Calculated properties

CsSr3Nb8O16 (P21/m) | r2SCAN | computed band gap Eg 0.00 eV